Calculated properties

Formula	Symmetry	Case	Method	Remark	Substitution energy E$_{sub}$ [eV]
RbTe	Pbam	Sr substituting for Rb, 1 in 16	GGA-PBEsol	-	-0.47
hexagonal titanium zinc indium oxide (Ti$_4$ZnInO$_2$)	P$\bar{6}$m2, no. 187	$\mathrm{Sn_{Ti}}$ center (site 1 of 2), substitution level 1/16	HSE	-	1.99
monoclinic I	C2, no. 5	$\mathrm{Cl_{I}}$ center (site 3 of 4), substitution level 1/24	HSE06+D3(BJ)	doubtful: it includes the strain energy of another functional's geometry	0.13
Ga4AlSb5	F222	Si substituting for Sb (site 3 of 3), 1 in 15	r²SCAN	-	0.56
orthorhombic Ge$_2$Si	C222$_1$, no. 20	$\mathrm{P_{Ge}}$ center (site 2 of 3), substitution level 1/32	HSE	doubtful: it includes the strain energy of another functional's geometry	0.54
tetragonal NiZrGeAs	P4/nmm, no. 129	$\mathrm{Co_{Ni}}$ center, substitution level 1/8	BEEF-vdW	doubtful: it includes the strain energy of another functional's geometry	0.12
Cs4FeO3	P-1	Ga substituting for Fe, 1 in 4	GGA-PBEsol	-	-0.52
monoclinic hafnium zirconium nitride (HfZr$_7$N$_8$)	C2/m, no. 12	$\mathrm{Se_{N}}$ center (site 4 of 4), substitution level 1/24	r²SCAN+SOC	doubtful: it includes the strain energy of another functional's geometry	4.03
TiAu4	C2/m	Ga substituting for Au, 1 in 24	SevenNet-0 (machine-learned potential)	-	-0.16
TiTaMoAl	P4mm	Hf substituting for Ta, 1 in 8	PET-OMAD-S (machine-learned potential)	-	0.02
tetragonal yttrium zirconium germanide (YZrGe)	I4/mmm, no. 139	$\mathrm{As_{Ge}}$ center, substitution level 1/10	HSE	-	-1.07
hexagonal Cr$_5$BSi$_3$	P6$_3$/mcm, no. 193	$\mathrm{Nb_{Cr}}$ center (8-fold site), substitution level 1/20	GGA-PBEsol	-	0.75
orthorhombic titanium gallium nitride (Ti$_4$GaN$_2$)	Cmcm, no. 63	$\mathrm{Cd_{Ga}}$ center, substitution level 1/6	GGA-PBEsol	-	1.70
rhombohedral intermetallic CaAu$_2$Al	R$\bar{3}$m, no. 166	$\mathrm{Sr_{Ca}}$ center, substitution level 1/8	r²SCAN	-	0.02
monoclinic barium magnesium oxide (Ba$_2$MgO$_3$)	C2/c, no. 15	$\mathrm{As_{O}}$ center (site 1 of 4), substitution level 1/12	r²SCAN	-	5.88
TiAl3-type VPt$_3$	-	$\mathrm{Sc_{Pt}}$ center (site 2 of 2), substitution level 1/27	r²SCAN+D3(BJ)-ATM	-	-1.67